Calculated properties

r²SCAN gives Mg2Ge2SbAs2P (C2, #5) a heat of formation of -0.30 eV atom⁻¹.

mBEEF gives Hf2Se3Te (Pm, #6) (remark: doubtful: it includes the strain energy of another functional's geometry) a heat of formation of -1.26 eV atom⁻¹.

MS0 predicts that Ba2CaMgCd2P2As2 (Cm, #8) has a heat of formation of -0.91 eV atom⁻¹.

r²SCAN predicts that Fe3Co2Ga (C2/m) has a heat of formation of -0.13 eV atom⁻¹.

LDA gives Pt12Ni3Cu (P4/mmm) (remark: doubtful: it includes the strain energy of another functional's geometry) a heat of formation of -0.07 eV atom⁻¹.

rSCAN gives Ti6TlSnC2 (Fm-3m) (remark: doubtful: it includes the strain energy of another functional's geometry) a heat of formation of -0.63 eV atom⁻¹.

PET-OMat-S+D3(BJ) (machine-learned potential) predicts that Sr2SeBr2 (R-3m, #166) has a heat of formation of -2.28 eV atom⁻¹.

r2SCAN+D3(BJ) gives Ge4Te3SSe4 (P1, #1) (remark: doubtful: it includes the strain energy of another functional's geometry) a heat of formation of -0.19 eV atom⁻¹.

r2SCAN+SOC predicts that Pd3PtZnCd (I4/mmm) has a heat of formation of -0.33 eV atom⁻¹.

PBEsol predicts that In2GaP2Sb (Cm, #8) has a heat of formation of -0.16 eV atom⁻¹.

MACE-MPA-0 (machine-learned potential) predicts that CdHgZn6Se8 (cadmium mercury zinc selenide) (Cm, #8) has a heat of formation of -0.63 eV atom⁻¹.

r²SCAN predicts that the Au-Al compound Au2Al (Pnma, #62) (remark: doubtful: it includes the strain energy of another functional's geometry) has a heat of formation of -0.32 eV atom⁻¹. Measurements on Au2Al (phase not stated) find a formation enthalpy of -25 kcal/mol (298 K).